compound; space group; functional; hole mass (harmonic mean over directions) [m_e]
ScClI2; C2/m, no. 12; GLLB-SC; 0.886